First-principles data

ordered Hf0.5Zr0.5O2 (space group P-4m2) by HSE06@PBE → theoretical largest gap near EF 6.294 eV, theoretical E_LUMO − E_HOMO 6.294 eV
ordered Sn0.25Ge0.5Si0.25O2 (space group C2/m), Al substituting for Sn (Al(Sn)), site fraction 1/4 by DFT (LDA) → theoretical largest gap near EF 2.022 eV, theoretical E_LUMO − E_HOMO 0.000 eV
SiC (space group P-6m2) by rev-vdW-DF2 → theoretical largest gap near EF 1.616 eV, theoretical E_LUMO − E_HOMO 1.616 eV [expt.: SiC (α, P63mc): band gap = 3.0 eV (300 K)]
NaLiClBr (space group R3m) by HSE06@PBE → theoretical largest gap near EF 5.597 eV, theoretical E_LUMO − E_HOMO 5.597 eV